Calculated properties

Crystal & Symmetry & Method & Remark & Result \\
\hline
Sn3Pb2Si3 & Amm2 & MACE-MPA-0 (machine-learned potential) & without LO-TO splitting & highest zone-center phonon frequency 308 cm-1 \\
Au₂BaO₂ & I4₁/amd, no. 141 & r²SCAN & - & mean electron effective mass 0.34 m_e \\